* Sn2CGe [P3m1]: rev-vdW-DF2 density 6.175 g/cm³, mean distance to the nearest neighbour 2.460 Å, lattice constant a 3.478 Å, lattice constant c 24.80 Å, mean distance from the Sn site to its first shell of neighbours 2.720 Å
* TiCrN2 [R-3m], at 3 GPa: PBEsol net moment 0.51 μB/atom
* As1 Au1 Bi1 Br1 [R3m, no. 160]: PBE+D3(BJ) lattice constant a 4.333 Å, lattice constant c 19.94 Å, density 8.617 g/cm³, mean distance to the nearest neighbour 2.812 Å, shortest distance from Bi to its first shell of neighbours 2.936 Å, longest distance from Bi to its first shell of neighbours 3.272 Å
* Au3 Zn1 [Pm-3m, no. 221]: PBE energy of formation -0.13 eV/atom
* Hf2 N6 Nb1 Ti3 [Cm, no. 8]: SevenNet-0 (machine-learned potential) bulk modulus 277 GPa
* Ag2 Ge3 Li2 Mn1 [Pn-3m, no. 224]: PBE volume 16.8 Å³/atom
* Al1 Cu1 Ni1 Rh1 [P4mm, no. 99]: MACE-MPA-0 (machine-learned potential) (remark: doubtful: it relaxed to a cell whose proportions differ from the given one's by over 8%) elastic constant C11 123.5 GPa, elastic constant C12 175.3 GPa, elastic constant C13 153.9 GPa, elastic constant C33 243.9 GPa, elastic constant C44 81.44 GPa
* Au1 Bi1 S2 [P-6m2, no. 187]: PBEsol mean electron mass 0.40 m_e